An O atom (of a hydroxyl; neighbours Zn at 1.91 Å (which has 4 O), Zn at 1.96 Å (4 O); H at 0.984 Å; 0.98 Å from the defect) at interstitial H (charge +1; as a hydroxyl; nearest metals Zn at 2.3 Å, Zn at 2.4 Å, Ga at 2.5 Å, Zn at 2.8 Å and Zn at 3.0 Å) in amorphous Ga-Zn oxide (Ga:Zn = 1:2) (1 eV broadening, energy scale calibrated to ZnO's measured peak) was studied in r2SCAN with a full core hole (remark: not checked against measurements; a learned potential made the glass), where its O K-edge absorption intensity at the top of peak 1 of 2 (as a cross section) equals 1.31 Mb and its σ_peak (O K-edge, 2nd of 2 peaks) equals 0.45 Mb.
An O atom (neighbours Ga at 1.85 Å (which has 4 O), Ga at 1.88 Å (4 O), Zn at 1.96 Å (5 O), In at 2.52 Å (6 O)) in a-In–Ga–Zn–O with cation ratio In:Ga:Zn = 3:2:1 (defect-free, quenched sample 3, 1 eV broadening, energy scale calibrated to ZnO's measured peak) was studied in r2SCAN with a full core hole (remark: not checked against measurements; a learned potential made the glass), where its O K-edge absorption intensity at the top of peak 1 of 3 (as a cross section) equals 1.10 Mb, its σ_peak (O K-edge, 2nd of 3 peaks) equals 1.00 Mb and its O K-edge XAS peak height (absolute cross section, 3rd of 3 peaks) equals 0.83 Mb.
An O atom (neighbours Ga at 1.87 Å (which has 4 O), Zn at 2.09 Å (4 O), In at 2.15 Å (5 O), In at 2.27 Å (6 O); 2.25 Å from the defect) at an O vacancy (charge +2; the missing O was bonded to 2 In, 1 Ga and 1 Zn; nearest metals In at 2.0 Å, Zn at 2.1 Å, Ga at 2.3 Å, In at 2.8 Å and In at 2.8 Å) in amorphous InGaZnO4 (cooled at 3 K/ps) (1 eV broadening, energy scale calibrated to ZnO's measured peak) was studied in r2SCAN with a full core hole (remark: not checked against measurements; a learned potential made the glass; includes a lasting rearrangement of the glass), where its O K-edge absorption intensity at the top of peak 1 of 2 (as a cross section) equals 1.02 Mb and its σ_peak (O K-edge, 2nd of 2 peaks) equals 0.93 Mb.
An O atom (neighbours Ga at 1.81 Å (which has 4 O), Ga at 1.86 Å (5 O), Ga at 2.08 Å (4 O); 2.18 Å from the defect) at an O vacancy (charge 0; the missing O was bonded to 3 Ga; nearest metals Ga at 1.4 Å, Ga at 1.7 Å, Ga at 2.3 Å, Ga at 3.0 Å and Ga at 3.6 Å) in amorphous Ga2O3 (1 eV broadening, energy scale calibrated to ZnO's measured peak) was studied in r2SCAN with half a core hole (remark: not checked against measurements; a learned potential made the glass), where its O K-edge absorption intensity at the top of peak 1 of 3 (as a cross section) equals 0.93 Mb, its σ_peak (O K-edge, 2nd of 3 peaks) equals 1.04 Mb and its O K-edge XAS peak height (absolute cross section, 3rd of 3 peaks) equals 0.48 Mb.
Within r2SCAN with a full core hole, an O atom (of a hydroxyl; neighbours Ga at 2.00 Å (which has 4 O), In at 2.28 Å (5 O), Zn at 2.37 Å (5 O); H at 0.974 Å; 0.97 Å from the defect) at interstitial H (charge +1; as a hydroxyl; nearest metals Ga at 2.4 Å, Zn at 2.8 Å, In at 2.8 Å, In at 3.4 Å and In at 3.5 Å) in amorphous In-Ga-Zn oxide (In:Ga:Zn = 2:3:1) (1 eV broadening, energy scale calibrated to ZnO's measured peak) (remark: not checked against measurements; a learned potential made the glass) is found to have an O K-edge peak absorption cross section (single peak) of 1.56 Mb.
An O atom (neighbours Ga at 1.84 Å (which has 5 O), Ga at 1.86 Å (4 O), Ga at 1.96 Å (3 O); 2.85 Å from the defect) at an O vacancy (charge 0; the missing O was bonded to 3 Ga; nearest metals Ga at 1.5 Å, Ga at 1.9 Å, Ga at 2.2 Å, Ga at 3.1 Å and Zn at 3.4 Å) in Ga-Zn-O in the amorphous phase (Ga:Zn at. ratio 2:1) (1 eV broadening, energy scale calibrated to ZnO's measured peak) was studied in LAK with a full core hole on r2SCAN geometries (remark: not checked against measurements; a learned potential made the glass; includes a lasting rearrangement of the glass), where its O K-edge absorption intensity at the top of peak 1 of 3 (as a cross section) equals 1.19 Mb, its σ_peak (O K-edge, 2nd of 3 peaks) equals 0.93 Mb and its O K-edge XAS peak height (absolute cross section, 3rd of 3 peaks) equals 0.38 Mb.
An O atom (neighbours Ga at 1.89 Å (which has 5 O), Ga at 1.91 Å (5 O), In at 2.20 Å (6 O)) in In-Ga-O in the amorphous phase (In:Ga at. ratio 1:2) (defect-free, quenched sample 3, 1 eV broadening, energy scale calibrated to ZnO's measured peak) was studied in r2SCAN with half a core hole (remark: not checked against measurements; a learned potential made the glass), where its O K-edge absorption intensity at the top of peak 1 of 4 (as a cross section) equals 1.22 Mb, its σ_peak (O K-edge, 2nd of 4 peaks) equals 1.03 Mb, its O K-edge XAS peak height (absolute cross section, 3rd of 4 peaks) equals 0.82 Mb and its O K-edge XAS peak cross-section (peak 4 of 4) equals 0.57 Mb.
Within r2SCAN with half a core hole, an O atom (neighbours Ga at 1.91 Å (which has 5 O), In at 2.07 Å (5 O), In at 2.17 Å (5 O); 2.17 Å from the defect) at an O vacancy (charge 0; the missing O was bonded to 3 In and 1 Ga; nearest metals In at 1.8 Å, In at 2.0 Å, Ga at 2.1 Å, In at 2.7 Å and Ga at 3.7 Å) in In-Ga-O in the amorphous phase (In:Ga at. ratio 3:1) (1 eV broadening, energy scale calibrated to ZnO's measured peak) (remark: not checked against measurements; a learned potential made the glass; it may ionize in a larger cell) is found to have an O K-edge absorption intensity at the top of peak 1 of 2 (as a cross section) of 0.86 Mb and a σ_peak (O K-edge, 2nd of 2 peaks) of 0.87 Mb.
Within r2SCAN with a full core hole, an O atom (neighbours Ga at 1.88 Å (which has 4 O), Ga at 1.91 Å (4 O), In at 2.18 Å (5 O), In at 2.26 Å (5 O)) in amorphous In-Ga oxide (In:Ga = 1:1) (defect-free, quenched sample 8, 1 eV broadening, energy scale calibrated to ZnO's measured peak) (remark: not checked against measurements; a learned potential made the glass) is found to have an O K-edge absorption intensity at the top of peak 1 of 3 (as a cross section) of 1.34 Mb, a σ_peak (O K-edge, 2nd of 3 peaks) of 1.07 Mb and an O K-edge XAS peak height (absolute cross section, 3rd of 3 peaks) of 0.62 Mb.
Within LAK with a full core hole on r2SCAN geometries, an O atom (neighbours In at 2.05 Å (which has 5 O), In at 2.13 Å (6 O), In at 2.17 Å (6 O)) in amorphous In-Ga oxide (In:Ga = 2:1) (defect-free, quenched sample 6, 1 eV broadening, energy scale calibrated to ZnO's measured peak) (remark: not checked against measurements; a learned potential made the glass) is found to have an O K-edge absorption intensity at the top of peak 1 of 2 (as a cross section) of 0.98 Mb and a σ_peak (O K-edge, 2nd of 2 peaks) of 0.85 Mb.
Within LAK with a full core hole on r2SCAN geometries, an O atom (neighbours Ga at 1.87 Å (which has 4 O), Zn at 1.99 Å (4 O), Zn at 2.04 Å (4 O), Zn at 2.08 Å (4 O)) in Ga-Zn-O in the amorphous phase (Ga:Zn at. ratio 1:1) (defect-free, quenched sample 8, 1 eV broadening, energy scale calibrated to ZnO's measured peak) (remark: not checked against measurements; a learned potential made the glass) is found to have an O K-edge absorption intensity at the top of peak 1 of 2 (as a cross section) of 1.27 Mb and a σ_peak (O K-edge, 2nd of 2 peaks) of 0.81 Mb.
Within r2SCAN with half a core hole, an O atom (neighbours Zn at 1.86 Å (which has 4 O), Zn at 1.89 Å (4 O), Zn at 1.89 Å (4 O)) in a-In–Ga–Zn–O with cation ratio In:Ga:Zn = 1:3:6 (defect-free, quenched sample 7, 1 eV broadening, energy scale calibrated to ZnO's measured peak) (remark: not checked against measurements; a learned potential made the glass) is found to have an O K-edge absorption intensity at the top of peak 1 of 5 (as a cross section) of 0.72 Mb, a σ_peak (O K-edge, 2nd of 5 peaks) of 1.08 Mb, an O K-edge XAS peak height (absolute cross section, 3rd of 5 peaks) of 1.01 Mb, an O K-edge XAS peak cross-section (peak 4 of 5) of 0.64 Mb and an O K-edge XAS peak cross-section (peak 5 of 5) of 0.52 Mb.